compound	space group	system	theory	remark	formation energy [eV]
cubic Au$_3$In$_4$	I$\bar{4}$3d, No. 220	neutral gold on the indium site (Au$_{In}$), 28-site supercell, μ_Au at the Au-rich limit	r2SCAN	-	-0.02
Sr2IrN2	I4/mmm	neutral Sr vacancy, 25-atom cell, from the pure elements	r2SCAN	-	3.05
tetragonal Zr$_2$Sn	I4/mmm, No. 139	neutral tin vacancy (V$_{Sn}$), 27-site supercell, μ_Sn at the Sn-rich limit	LDA	doubtful: it includes the strain energy of another functional's geometry	3.28
cubic Nb$_4$InTe$_4$Se$_4$	F$\bar{4}$3m, No. 216	neutral niobium vacancy (V$_{Nb}$), 52-atom cell, chemical potentials of the pure elements	r2SCAN	doubtful: the cells may differ in a second way, such as a distortion that only some of them made, so their differences needn't come from the stated change	2.54
alpha-niobium dioxide	-	neutral niobium vacancy (V$_{Nb}$) (site 2 of 2), 48-site supercell, μ_Nb at the Nb-rich limit	vdW-DF-cx	doubtful: it includes the strain energy of another functional's geometry	3.20
rhombohedral Ti$_7$Co$_6$	R$\bar{3}$m, No. 166	neutral oxygen interstitial (O$_{i}$), 52-site supercell, μ_Co at the Co-rich limit	r²SCAN+rVV10	-	-2.89
tetragonal ordered Mg$_{0.8}$Zn$_{0.2}$Rh	P4/mmm, No. 123	neutral magnesium vacancy (V$_{Mg}$) (8-fold site), 40-atom cell, chemical potentials of the pure elements	PBEsol	-	3.36